First-principles data

[DFT (PBE)] Hg5SSe2Te2 (11-20) surface (R3m), 6.8 Å thick film: E_surf = 0.1 J/m^2